First-principles data

[RPBE on rescaled PBEsol geometries] cobalt metal (Fm-3m), freestanding NW (wire axis ∥ [110], D = 1.27 nm), longitudinal transport at 300 K, 30 atoms per period (remark: not checked against measurements): ballistic quantum conductance at ΔE_F = -0.2 eV = 19.9 G₀, ballistic quantum conductance at ΔE_F = -0.1 eV = 19.5 G₀, ballistic quantum conductance at ΔE_F = +0.1 eV = 21.0 G₀, ballistic quantum conductance at ΔE_F = +0.2 eV = 22.4 G₀